Relaxed structures from a DFT study of interstitial Ga near the interface of amorphous Al2O3 on amorphous InGaZn4O7

They can include metastable forms and reference structures, such as a clean host or a free molecule. Learned potentials proposed many of the starting structures, and made any amorphous part.

A periodic cell (Al52Ga12In11O155Zn44, charge +3), relaxed in r2SCAN:
274
Lattice="11 0 0 0 11 0 0 0 25.5228" pbc="T T T"
Zn 3.478 4.417 -0.001
Zn 10.318 7.843 0.034
Zn 0.51 1.38 0.093
O 5.532 3.969 0.129
O 8.394 7.576 0.187
Ga 6.6 0.459 0.433
Al 10.602 4.59 0.361
Zn 5.04 8.562 0.36
In 7.236 5.607 0.491
Zn 2.121 7.033 0.525
O 6.942 9.679 0.557
O 3.201 8.882 0.776
Zn 8.506 2.369 1.353
O 2.935 5.552 1.442
O 5.962 7.087 1.458
O 3.841 1.823 1.62
O 10.35 1.684 1.745
In 7.72 8.371 2.047
O 6.752 1.351 2.053
O 7.679 4.071 2.054
In 5.515 3.116 2.221
O 10.735 4.532 2.184
O 1.103 7.583 2.232
Zn 4.402 6.392 2.453
Zn 10.695 10.983 2.54
Zn 1.362 5.657 2.695
Zn 2.613 9.034 2.664
O 9.461 9.545 2.764
O 1.577 10.709 2.985
Ga 3.024 1.01 3.071
Zn 0.294 2.77 3.167
O 8.828 6.893 3.265
Zn 10.612 8.009 3.321
O 4.765 4.731 3.38
Zn 6.025 0.267 3.52
In 9.004 4.718 3.62
O 6.907 9.431 3.605
O 3.737 7.761 3.688
O 4.158 10.659 3.656
O 2.062 2.411 3.826
O 4.928 2.194 4.165
Ga 8.605 10.239 4.396
Zn 5.349 8.497 4.477
O 1.823 5.407 4.593
O 10.192 0.298 4.704
O 10.284 3.366 4.794
In 3.314 3.773 4.827
Zn 5.87 5.282 4.877
Zn 0.934 10.394 4.939
O 7.409 0.573 5.032
O 7.485 4.115 5.041
O 0.692 8.401 4.952
Ga 8.204 7.241 5.063
Zn 2.408 7.291 5.088
O 6.438 7.01 5.223
Zn 4.195 0.078 5.603
O 8.852 8.855 5.639
In 6.301 2.476 5.731
O 9.334 5.874 5.667
Zn 9.678 1.706 5.957
O 2.322 0.104 6.099
In 0.334 4.785 6.073
O 5.326 9.536 6.09
O 4.849 4.228 6.214
O 1.984 3.554 6.742
Zn 6.784 10.617 6.676
Ga 8.339 4.359 6.776
O 3.164 7.815 6.793
In 10.563 8.116 6.751
O 5.265 1.142 6.906
O 8.104 2.407 7.012
Zn 1.721 1.621 7.064
O 0.753 6.407 7.383
Zn 2.452 9.567 7.401
O 10.854 1.509 7.619
Zn 4.879 8.513 7.615
O 9.917 4.416 7.77
O 0.621 9.472 7.824
Zn 5.151 5.218 7.868
O 7.072 4.821 8.005
O 9.092 7.556 8.169
Zn 2.49 6.752 8.253
O 7.369 10.584 8.459
Zn 4.368 0.969 8.585
Zn 7.454 1.574 8.648
Ga 2.376 3.762 8.598
O 5.597 7.063 8.555
Zn 7.535 6.507 8.673
O 3.898 10.039 8.692
Zn 0.231 0.016 8.829
Zn 10.447 6.006 8.848
O 2.759 1.992 8.918
Zn 10.383 2.895 8.89
O 3.512 5.126 9
In 8.392 9.098 9.477
O 0.852 3.987 9.624
O 5.874 1.531 9.844
O 2.608 7.581 9.968
O 9.816 10.453 10.018
O 8.851 2.262 10.103
O 1.405 0.081 10.434
O 10.651 6.924 10.484
Zn 5.59 7.339 10.467
O 7.601 7.423 10.466
In 2.971 9.59 10.593
Zn 5.716 10.61 10.676
Ga 8.841 0.644 11.1
Zn 3.555 5.288 11.114
In 2.282 1.811 11.236
Ga 1.273 7.275 11.181
Ga 5.45 2.616 11.26
O 6.637 4.027 11.317
O 4.891 8.927 11.296
O 3.79 3.357 11.428
Ga 8.382 3.585 11.376
O 7.472 10.464 11.366
O 3.985 0.348 11.459
Zn 0.472 4.515 11.484
Zn 0.037 10.139 11.634
O 9.547 4.909 11.735
Zn 9.051 7.008 11.716
O 5.015 6.222 11.989
O 1.386 8.861 12.084
O 0.642 2.743 12.238
O 1.859 5.786 12.157
O 9.939 0.449 12.525
O 9.503 8.666 12.688
Zn 6.486 5.341 12.843
O 8.371 2.454 12.885
Zn 4.804 7.915 13.033
O 5.612 1.732 13.072
Zn 7.923 9.675 13.127
Al 4.214 0.531 13.201
Ga 10.202 2.121 13.339
O 2.916 1.617 13.442
O 8.026 6.31 13.576
Zn 9.72 5.451 13.797
Zn 0.07 8.563 13.763
Zn 4.253 3.257 13.887
O 3.1 7.584 13.934
Al 2.138 6.089 14.084
O 6.419 8.459 14.069
Ga 7.047 2.349 14.187
Zn 1.576 2.707 14.231
O 4.258 10.098 14.247
O 2.695 4.39 14.259
O 0.332 6.649 14.297
O 10.297 3.792 14.422
O 6.204 4.053 14.372
O 7.195 10.801 14.575
O 0.145 1.445 14.721
O 1.242 9.741 14.775
Al 7.614 7.418 14.945
Al 2.874 9.048 14.903
Al 5.801 9.841 15.25
Al 0.334 0.015 15.628
O 7.807 1.929 15.806
O 4.187 2.812 15.841
O 9.1 7.801 15.817
O 9.681 10.399 15.945
Al 8.125 0.21 16.016
Al 6.082 4.905 15.999
Al 10.688 3.709 16.126
O 4.41 5.412 16.074
O 2.001 6.044 16.056
O 6.727 6.524 16.125
Al 0.34 6.677 16.14
Al 3.006 4.224 16.153
O 1.42 3.225 16.289
O 5.301 0.137 16.547
O 3.243 8.643 16.536
O 10.228 5.407 16.66
O 6.5 8.977 16.665
O 7.482 4.25 16.949
O 0.392 8.222 17.043
Al 9.755 8.94 16.967
Al 4.725 1.723 17.075
O 0.855 0.464 17.17
O 9.795 2.858 17.31
Al 3.478 6.281 17.423
Al 7.907 2.567 17.549
Al 1.542 1.96 17.6
Al 8.683 5.374 17.613
Al 6.401 7.485 17.747
O 7.711 0.096 17.752
Al 2.016 8.686 17.786
O 3.217 1.504 17.98
O 3.062 4.564 17.955
Al 6.077 10.263 17.971
O 6.052 2.454 18.079
O 5.016 6.516 18.374
O 7.775 6.606 18.506
O 2.433 7.177 18.562
O 9.445 9.433 18.65
O 2.256 10.001 18.893
O 1.022 2.907 18.987
O 5.893 8.813 19.013
Al 8.912 0.162 19.249
O 8.675 1.941 19.163
Al 10.135 3.058 19.164
O 9.173 4.597 19.161
O 5.101 0.173 19.309
Al 3.324 0.341 19.294
Al 2.454 4.128 19.541
Al 5.686 3.077 19.685
O 6.414 4.671 20.031
O 1.075 5.305 20.034
Al 5.145 5.905 20.024
O 3.899 3.04 20.112
O 0.687 8.399 20.134
Al 9.961 8.511 20.054
O 10.637 0.26 20.249
Al 8.112 5.634 20.157
Al 1.969 6.965 20.285
Al 1.159 10.137 20.404
O 9.258 7.017 20.463
Al 4.973 8.624 20.518
O 3.523 5.542 20.587
O 7.737 10.747 20.558
O 2.405 0.436 20.81
Al 6.097 0.315 20.857
O 10.447 3.033 20.999
O 3.259 8.306 20.955
O 5.901 2.045 21.121
O 5.818 7.142 21.117
Al 0.481 4.4 21.404
O 5.254 9.953 21.627
Al 10.707 1.417 21.678
O 9.522 9.174 21.671
Al 4.248 2.554 21.817
O 2.092 3.778 21.988
O 8.339 5.531 22.018
O 1.769 6.641 22.116
Al 8.997 7.27 22.193
Al 8.352 10.429 22.238
O 0.911 10.072 22.35
Al 3.223 5.31 22.447
O 9.21 1.056 22.542
Al 2.3 0.304 22.596
Al 2.922 8.034 22.733
O 3.932 1.105 22.78
O 4.632 4.029 22.753
O 6.791 0.281 22.981
O 1.021 1.615 22.959
O 10.738 4.835 22.973
Al 5.91 7.196 22.988
O 7.577 7.917 22.963
O 4.162 6.788 23.094
Al 8.923 4.546 23.317
O 10.384 7.484 23.342
Al 10.566 9.331 23.32
O 7.509 3.342 23.351
Al 5.007 10.52 23.356
Al 7.858 1.627 23.514
O 3.211 9.8 23.465
Al 1.605 3.28 23.734
Al 0.825 6.328 23.673
Al 5.97 4.161 23.874
O 8.892 9.875 23.927
O 2.232 5.076 24.05
O 6.452 5.828 24.055
O 5.697 8.808 24.074
O 1.928 7.809 24.263
Al 7.592 8.824 24.527
O 3.004 2.745 24.711
Al 2.075 9.533 24.988
O 4.992 0.37 25.052
O 0.377 3.219 25.104
O 8.992 4.701 25.118
O 0.24 9.502 25.055
O 7.966 1.463 25.247
O 2.088 0.307 25.4
Al 3.546 1.31 25.482
O 0.289 6.149 25.463

A periodic cell (Al52Ga12In11O155Zn44, charge +3), relaxed in r2SCAN:
274
Lattice="11 0 0 0 11 0 0 0 25.5228" pbc="T T T"
Zn 3.532 4.399 0.019
Zn 0.559 1.345 0.107
O 5.577 3.955 0.136
Al 10.651 4.58 0.349
O 8.526 7.575 0.321
Zn 2.22 6.956 0.43
Zn 10.515 7.865 0.429
Zn 5.063 8.565 0.362
Ga 6.668 0.431 0.475
In 7.318 5.635 0.515
O 7.014 9.653 0.615
O 3.204 8.834 0.773
Zn 8.586 2.363 1.363
O 5.974 7.102 1.409
O 2.982 5.55 1.457
O 3.916 1.834 1.616
O 10.401 1.595 1.748
O 6.846 1.34 2.083
O 7.769 4.062 2.066
O 0.933 7.573 2.129
In 5.641 3.134 2.189
O 10.784 4.52 2.167
In 7.697 8.351 2.169
Zn 4.454 6.422 2.444
Zn 10.641 10.858 2.529
Zn 2.473 8.948 2.617
Zn 1.388 5.658 2.679
O 9.545 9.329 2.911
O 1.59 10.698 2.906
Ga 3.02 0.972 2.987
Zn 0.309 2.715 3.163
O 4.901 4.767 3.348
O 8.184 6.788 3.519
Zn 6.094 0.378 3.628
In 9.084 4.845 3.623
O 3.77 7.838 3.611
Zn 10.679 7.813 3.604
O 6.956 9.564 3.694
O 4.207 10.779 3.732
O 2.13 2.39 3.818
O 5.166 2.271 4.166
O 2.077 5.401 4.521
Zn 5.293 8.671 4.517
Ga 8.649 10.202 4.512
O 10.227 0.299 4.654
O 10.281 3.329 4.747
In 3.461 3.757 4.741
Zn 5.916 5.452 4.838
O 10.309 6.275 4.872
Zn 0.995 10.474 4.886
O 0.981 8.522 4.969
Zn 2.597 7.284 5.098
O 7.627 4.426 5.202
O 7.577 0.626 5.266
Ga 8 7.288 5.36
O 6.188 7.176 5.5
Zn 4.183 0.231 5.652
In 6.419 2.622 5.766
O 8.922 8.85 5.773
Zn 9.577 1.722 5.895
In 0.469 4.774 5.882
O 5.316 9.73 6.113
O 2.31 0.121 6.164
O 4.936 4.282 6.184
In 10.69 7.896 6.571
O 2.035 3.536 6.725
O 3.284 7.846 6.812
Zn 6.737 10.818 6.886
O 5.272 1.324 6.955
Zn 1.639 1.656 7.013
Ga 8.335 4.534 6.952
O 8.594 6.529 7.03
O 8.104 2.536 7.088
O 0.888 6.311 7.369
Zn 2.409 9.519 7.364
O 10.803 1.418 7.575
O 10.046 4.354 7.59
Zn 5.031 8.631 7.639
Zn 5.098 5.183 7.87
O 0.571 9.228 7.875
Zn 2.61 6.777 8.236
O 7.009 4.586 8.33
O 5.513 6.998 8.546
Zn 4.275 1.036 8.555
Ga 2.316 3.776 8.581
Zn 7.417 6.556 8.551
O 6.68 9.926 8.61
O 3.799 10.109 8.697
Zn 0.168 10.866 8.706
Zn 7.146 2.639 8.79
Zn 10.317 2.82 8.787
Zn 10.743 5.704 8.849
O 2.682 2.033 9.004
O 3.483 5.087 9.042
O 0.753 4.035 9.589
O 5.839 1.674 9.812
In 8.15 9.195 9.823
O 9.623 10.575 9.862
O 2.616 7.541 9.987
O 8.81 2.438 10.118
O 10.562 6.981 10.234
O 7.632 7.3 10.346
Zn 5.641 10.567 10.348
O 1.322 0.036 10.37
Zn 5.494 7.279 10.437
In 2.924 9.569 10.575
Ga 8.734 0.785 11.03
Zn 3.508 5.286 11.137
Ga 1.166 7.262 11.063
In 2.266 1.75 11.212
O 4.888 8.914 11.246
Ga 5.414 2.624 11.32
O 3.99 0.341 11.395
O 6.616 4.043 11.373
O 7.358 10.587 11.364
O 3.759 3.367 11.532
Ga 8.38 3.692 11.47
Zn 0.498 4.442 11.532
Zn 10.938 10.173 11.53
Zn 9.073 6.943 11.661
O 9.602 4.975 11.779
O 4.979 6.228 12.006
O 1.248 8.834 11.993
O 1.772 5.811 12.116
O 0.621 2.675 12.204
O 9.842 0.466 12.434
O 9.423 8.685 12.533
O 8.355 2.49 12.909
Zn 6.428 5.361 12.899
Zn 4.78 7.959 13.008
Al 4.219 0.499 13.147
O 5.595 1.723 13.084
Zn 7.883 9.734 13.111
Ga 10.179 2.097 13.323
O 2.886 1.545 13.409
O 8.008 6.317 13.577
Zn 0.014 8.556 13.664
Zn 4.209 3.242 13.862
Zn 9.696 5.465 13.871
O 3.063 7.595 13.895
Al 2.103 6.099 14.064
O 6.411 8.479 14.051
Ga 7.023 2.342 14.212
Zn 1.578 2.649 14.237
O 2.654 4.389 14.23
O 4.247 10.084 14.218
O 0.304 6.676 14.289
O 10.317 3.783 14.407
O 6.186 4.044 14.393
O 7.176 10.82 14.579
O 0.122 1.399 14.676
O 1.191 9.713 14.709
Al 7.589 7.436 14.944
Al 2.835 9.054 14.874
Al 5.777 9.848 15.253
Al 0.318 10.982 15.601
O 7.805 1.926 15.819
O 4.149 2.792 15.819
O 9.088 7.821 15.792
Al 8.105 0.204 16.035
Al 6.077 4.905 16.014
O 1.989 6.037 16.035
O 9.663 10.399 15.951
Al 10.693 3.712 16.119
Al 2.984 4.222 16.132
O 4.397 5.399 16.073
O 6.703 6.531 16.114
Al 0.34 6.694 16.134
O 1.415 3.198 16.268
O 3.212 8.697 16.51
O 5.299 0.138 16.55
O 10.224 5.415 16.634
O 6.496 8.979 16.657
O 7.488 4.255 16.948
O 0.386 8.228 17.043
Al 9.744 8.938 16.973
O 0.895 0.437 17.118
Al 4.718 1.727 17.07
O 9.799 2.867 17.304
Al 3.488 6.247 17.446
Al 1.554 1.933 17.589
Al 7.915 2.573 17.555
Al 8.697 5.365 17.619
Al 6.406 7.481 17.747
O 7.707 0.086 17.769
Al 2.017 8.701 17.788
O 3.047 4.543 17.943
O 3.228 1.494 17.995
Al 6.075 10.262 17.984
O 6.05 2.462 18.071
O 5.033 6.492 18.377
O 7.791 6.607 18.489
O 2.444 7.18 18.549
O 9.46 9.434 18.658
O 2.26 10.005 18.91
O 1.033 2.885 18.97
O 5.896 8.8 19.008
O 8.695 1.934 19.157
Al 10.156 3.051 19.169
O 9.193 4.594 19.162
O 5.119 0.165 19.332
Al 8.925 0.155 19.267
Al 3.341 0.335 19.319
Al 2.472 4.106 19.543
Al 5.699 3.072 19.691
O 6.441 4.666 20.03
O 1.104 5.283 20.036
Al 5.179 5.906 20.043
O 3.913 3.031 20.119
O 0.706 8.386 20.147
Al 9.978 8.518 20.072
Al 8.135 5.631 20.167
O 10.665 0.245 20.27
Al 1.996 6.953 20.286
Al 1.183 10.119 20.444
O 9.256 7.026 20.457
Al 5.006 8.62 20.535
O 3.553 5.539 20.585
O 7.765 10.746 20.578
O 2.434 0.415 20.843
Al 6.129 0.315 20.893
O 3.289 8.299 20.948
O 10.484 3.019 20.997
O 5.919 2.047 21.126
O 5.865 7.142 21.134
Al 0.52 4.383 21.417
O 5.293 9.94 21.646
Al 10.741 1.408 21.697
O 9.537 9.166 21.689
Al 4.267 2.557 21.837
O 2.136 3.767 22.001
O 8.381 5.517 22.016
O 1.809 6.62 22.114
Al 9.034 7.265 22.202
Al 8.396 10.427 22.267
O 0.94 10.049 22.399
Al 3.259 5.313 22.461
Al 2.336 0.293 22.632
O 9.244 1.059 22.56
Al 2.953 8.034 22.728
O 3.971 1.103 22.806
O 4.675 4.038 22.759
O 6.826 0.287 22.978
O 1.057 1.611 22.97
O 10.778 4.806 22.983
Al 5.957 7.205 23.026
O 7.639 7.878 23.041
O 4.202 6.8 23.101
Al 8.959 4.539 23.323
O 10.425 7.462 23.312
O 7.542 3.339 23.357
Al 10.601 9.278 23.396
Al 5.066 10.5 23.382
Al 7.89 1.626 23.533
O 3.265 9.787 23.473
Al 0.827 6.337 23.668
Al 1.641 3.277 23.751
Al 6.012 4.163 23.889
O 8.937 9.873 23.958
O 2.277 5.08 24.064
O 6.488 5.826 24.087
O 5.76 8.816 24.102
O 1.944 7.819 24.237
Al 7.699 8.783 24.611
O 3.053 2.746 24.712
Al 2.115 9.525 24.989
O 5.061 0.353 25.077
O 0.425 3.192 25.122
O 9.035 4.685 25.118
O 0.286 9.49 25.126
O 8.005 1.457 25.262
O 2.161 0.304 25.379
O 0.339 6.13 25.447
Al 3.618 1.313 25.471

A periodic cell (Al52Ga12In11O155Zn44, charge +3), relaxed in HSE06:
274
Lattice="11 0 0 0 11 0 0 0 25.5228" pbc="T T T"
Zn 0.511 1.384 0.091
O 5.537 3.965 0.128
O 8.389 7.587 0.201
Al 10.61 4.597 0.347
Ga 6.596 0.456 0.435
Zn 5.04 8.561 0.36
In 7.24 5.614 0.485
Zn 2.105 7.046 0.523
O 6.94 9.678 0.564
O 3.193 8.883 0.77
Zn 8.512 2.356 1.351
O 2.943 5.57 1.426
O 5.978 7.087 1.457
O 3.843 1.807 1.609
O 10.361 1.677 1.756
O 7.695 4.073 2.033
O 6.753 1.337 2.061
In 7.723 8.385 2.057
In 5.515 3.099 2.204
O 10.749 4.54 2.171
O 1.099 7.577 2.241
Zn 4.404 6.403 2.448
Zn 10.671 10.996 2.606
Zn 1.389 5.663 2.698
Zn 2.602 9.019 2.666
O 9.45 9.543 2.811
O 1.568 10.702 3.014
Ga 3.012 0.997 3.055
Zn 0.31 2.789 3.162
O 4.763 4.72 3.345
O 8.823 6.89 3.265
Zn 10.62 8.021 3.34
Zn 6.037 0.252 3.55
In 9.016 4.726 3.582
O 6.919 9.419 3.633
O 3.751 7.766 3.7
O 4.161 10.69 3.668
O 2.087 2.422 3.81
O 4.97 2.217 4.15
Ga 8.584 10.208 4.469
O 1.855 5.393 4.597
Zn 5.35 8.496 4.551
O 10.173 0.281 4.741
O 10.287 3.38 4.781
In 3.341 3.767 4.811
Zn 5.876 5.276 4.822
O 7.486 4.122 4.993
O 0.712 8.375 4.972
Zn 0.925 10.372 4.98
Ga 8.205 7.233 5.058
Zn 2.45 7.288 5.131
O 7.392 0.519 5.151
O 6.45 6.987 5.24
Zn 4.17 0.075 5.619
O 9.333 5.853 5.639
In 6.326 2.461 5.7
O 8.889 8.809 5.67
Zn 9.687 1.698 5.99
O 2.306 0.103 6.131
In 0.369 4.762 6.058
O 5.3 9.57 6.117
O 4.868 4.241 6.19
Ga 8.387 4.381 6.677
O 2 3.549 6.757
O 3.243 7.811 6.828
In 10.586 8.044 6.761
O 5.222 1.205 6.909
Zn 6.677 10.729 6.869
O 8.097 2.445 6.977
Zn 1.727 1.623 7.098
O 0.795 6.372 7.368
Zn 2.48 9.533 7.408
O 10.86 1.502 7.648
O 9.925 4.398 7.715
Zn 5.027 8.605 7.747
Zn 5.099 5.231 7.827
O 0.62 9.439 7.792
O 7.095 4.62 8.066
O 9.085 7.393 8.13
Zn 2.531 6.768 8.267
Zn 4.35 1.045 8.616
Ga 2.335 3.791 8.62
O 5.632 6.969 8.556
O 6.757 9.908 8.615
Zn 7.248 2.684 8.747
Zn 7.528 6.358 8.747
O 3.859 10.102 8.722
Zn 0.213 10.962 8.817
Zn 10.377 2.905 8.882
Zn 10.548 5.933 8.878
O 2.706 2.031 8.974
O 3.501 5.117 9.028
In 8.393 8.932 9.374
O 0.788 4.111 9.59
O 5.894 1.734 9.736
O 9.636 10.454 9.85
O 2.576 7.628 9.963
O 8.817 2.404 10.107
O 1.367 0.058 10.434
Zn 5.779 10.448 10.363
O 10.65 6.963 10.478
Zn 5.597 7.311 10.477
O 7.619 7.34 10.49
In 2.964 9.611 10.611
Ga 8.734 0.683 10.938
Zn 3.574 5.251 11.171
Ga 1.273 7.292 11.189
In 2.306 1.763 11.26
Ga 5.461 2.57 11.306
O 4.869 8.903 11.274
O 4.068 0.378 11.39
O 6.662 4.004 11.358
O 3.807 3.333 11.479
Ga 8.418 3.625 11.503
Zn 0.507 4.516 11.513
O 7.332 10.681 11.451
Zn 10.937 10.118 11.577
O 9.598 4.943 11.799
Zn 9.075 7.032 11.76
O 5.03 6.216 12.015
O 1.344 8.885 12.079
O 0.7 2.747 12.225
O 1.871 5.807 12.166
O 9.915 0.561 12.303
O 9.502 8.754 12.66
Zn 6.493 5.345 12.882
O 8.414 2.534 13.002
Zn 4.805 7.933 13.03
Al 4.271 0.503 13.15
O 5.631 1.744 13.108
Zn 7.878 9.749 13.081
Ga 10.24 2.101 13.295
O 2.946 1.559 13.429
O 8.053 6.321 13.605
Zn 0.08 8.573 13.751
Zn 4.252 3.223 13.903
Zn 9.736 5.431 13.857
O 3.103 7.588 13.944
Al 2.147 6.091 14.102
O 6.437 8.473 14.067
Ga 7.057 2.358 14.239
Zn 1.601 2.673 14.236
O 4.276 10.09 14.235
O 2.707 4.386 14.271
O 0.341 6.669 14.308
O 10.403 3.782 14.433
O 6.209 4.057 14.403
O 0.178 1.363 14.63
O 7.202 10.81 14.611
O 1.247 9.72 14.808
Al 2.883 9.049 14.913
Al 7.619 7.439 14.96
Al 5.809 9.844 15.256
Al 0.343 0.006 15.636
O 9.101 7.822 15.832
O 7.801 1.919 15.857
O 4.197 2.809 15.864
Al 6.083 4.913 16.015
O 9.686 10.414 15.977
Al 8.119 0.203 16.056
Al 10.725 3.74 16.143
O 4.412 5.415 16.09
O 2.001 6.041 16.063
O 6.733 6.528 16.13
Al 0.349 6.696 16.144
Al 3.019 4.22 16.158
O 1.439 3.209 16.289
O 3.246 8.644 16.546
O 5.302 0.132 16.563
O 10.23 5.43 16.659
O 6.482 8.966 16.67
O 7.482 4.26 16.96
Al 9.763 8.949 16.983
Al 4.738 1.718 17.095
O 0.395 8.225 17.06
O 0.862 0.491 17.162
O 9.807 2.902 17.312
Al 3.479 6.274 17.434
Al 1.561 1.967 17.61
Al 7.919 2.591 17.563
Al 8.691 5.372 17.621
O 7.706 0.053 17.782
Al 6.402 7.478 17.753
Al 2.021 8.682 17.791
O 3.229 1.499 17.998
O 3.06 4.562 17.959
Al 6.071 10.246 17.978
O 6.062 2.455 18.1
O 5.018 6.512 18.382
O 7.776 6.598 18.512
O 2.436 7.175 18.568
O 9.462 9.43 18.666
O 2.244 10.001 18.895
O 1.031 2.914 18.989
O 5.896 8.802 19.021
O 8.702 1.927 19.138
Al 10.148 3.059 19.162
O 9.173 4.594 19.171
O 5.098 0.156 19.318
Al 8.912 0.151 19.256
Al 3.324 0.326 19.299
Al 2.461 4.132 19.548
Al 5.683 3.08 19.698
O 6.414 4.672 20.041
O 1.085 5.302 20.043
Al 5.15 5.907 20.032
O 3.901 3.049 20.121
Al 9.97 8.51 20.066
Al 8.112 5.636 20.159
O 0.693 8.395 20.151
O 10.638 0.253 20.259
Al 1.98 6.962 20.29
Al 1.158 10.135 20.411
O 9.251 7.023 20.467
Al 4.982 8.621 20.526
O 3.529 5.543 20.591
O 7.741 10.756 20.57
O 2.409 0.427 20.812
Al 6.098 0.313 20.86
O 10.456 3.024 20.995
O 3.271 8.301 20.956
O 5.892 2.04 21.125
O 5.824 7.14 21.125
Al 0.491 4.389 21.404
O 5.262 9.951 21.633
Al 10.711 1.411 21.68
O 9.519 9.174 21.679
Al 4.241 2.554 21.822
O 2.102 3.772 21.988
O 8.346 5.532 22.018
O 1.78 6.636 22.115
Al 8.994 7.27 22.196
Al 8.356 10.435 22.244
Al 3.226 5.307 22.446
O 0.909 10.081 22.351
Al 2.299 0.304 22.596
O 9.217 1.057 22.553
Al 2.932 8.028 22.731
O 3.928 1.105 22.785
O 4.635 4.023 22.762
O 6.795 0.283 22.983
O 1.024 1.618 22.953
O 10.744 4.83 22.966
Al 5.914 7.193 22.992
O 7.581 7.907 22.978
O 4.169 6.783 23.095
Al 8.929 4.551 23.317
O 10.388 7.48 23.332
Al 10.569 9.329 23.313
O 7.519 3.343 23.358
Al 5.008 10.519 23.355
Al 7.86 1.626 23.516
O 3.213 9.797 23.458
Al 1.605 3.281 23.731
Al 0.833 6.325 23.663
Al 5.977 4.157 23.876
O 8.891 9.87 23.928
O 2.233 5.073 24.043
O 6.452 5.822 24.06
O 5.701 8.807 24.075
O 1.933 7.808 24.251
Al 7.589 8.824 24.532
O 2.992 2.744 24.718
O 4.995 0.369 25.048
O 0.243 9.493 25.038
Al 2.074 9.53 24.973
O 0.372 3.22 25.096
O 8.998 4.72 25.112
O 7.954 1.461 25.247
O 2.086 0.304 25.388
O 0.294 6.152 25.449
Al 3.543 1.303 25.467
Zn 3.483 4.421 25.512
Zn 10.305 7.837 25.519
